Calculated properties

elementary step Mo(N(CH3)2)(ads) → Mo(ads) + N(CH3)2(ads) on the Mo(111) surface; harmonic transition-state theory on RPBE//rev-vdW-DF2; base-10 logarithm of the forward reaction rate constant in s⁻¹ at 200 °C -0.5; base-10 logarithm of the forward reaction rate constant in s⁻¹ at 300 °C 1.9; base-10 logarithm of the forward reaction rate constant in s⁻¹ at 400 °C 3.5; common logarithm of the rate constant of the back reaction in s⁻¹ per site, at 300 °C and unit coverages 5.5
HCl(ads) → Cl(ads) + H(ads) on Ru(0001) with 7.9 Cl atoms per nm² preadsorbed, 1.02 nm² cell; harmonic transition-state theory on rev-vdW-DF2 (remark: this method missed its lab check on clean surfaces' barriers); base-10 logarithm of the forward reaction rate constant in s⁻¹ at 200 °C 7.8; base-10 logarithm of the forward reaction rate constant in s⁻¹ at 300 °C 8.6; base-10 logarithm of the forward reaction rate constant in s⁻¹ at 400 °C 9.1; common logarithm of the rate constant of the back reaction in s⁻¹ per site, at 300 °C and unit coverages 8.8; log₁₀ of the reaction probability per gas-surface collision at 300 °C, without blocking by the layer -4.3